LaNbS4 [I41/a] by r2SCAN+D3(BJ) -> mean electronic relative permittivity 7.608, long-wavelength refractive index (mean over directions) 2.758
Ga3AlNP3 [Pmm2] by GFN1-xTB (tight binding) -> shear modulus (Hill average) 38.86 GPa, Young's modulus (Hill average) 98.93 GPa, Poisson's ratio (Hill average) 0.273, Vickers hardness (empirical estimate) 5.867 GPa, longitudinal speed of sound in a polycrystal 5.875 km/s, transverse speed of sound in a polycrystal 3.283 km/s
Ag2Al2Se3Te [C2] by PBEsol -> mean electron mass 0.12 m_e
Zr3GeO8 [I-42m], -1% biaxial strain in the (110) plane by PBEsol -> calculated band gap 3.96 eV